DFT results

formula, symmetry, functional, SOC-induced valence-band spin splitting [meV], coefficient α of the SOC-induced valence-band spin splitting [eV Å], SOC-induced conduction-band spin splitting [meV], SOC-induced spin-splitting parameter α (conduction band) [eV Å]
Cs2CeS2Cl2, I4/mmm, r2SCAN+SOC, 0.00, 0.00, 0.00, 0.00
Rb2HfSe3, Cmcm, r2SCAN+SOC, 0.00, 0.00, 0.00, 0.00